Calculated properties

Fr2AgGaF6 in Fm-3m by optB86b-vdW => cell volume per atom 17.7 A^3/atom